Simulation summary

Formula  Symmetry  System  Method  Result
BaCa₆O(PO₄)₄  #166  (11-20) facet, 2 Ca termination above 4 O  r2SCAN  displacement of surface calcium atoms away from the middle of the slab -0.34 Å
iron aluminum silicide Fe₃Al₂Si₃  #2  (001) facet, Si termination above Fe  r2SCAN  displacement of surface silicon atoms away from the middle of the slab -0.30 Å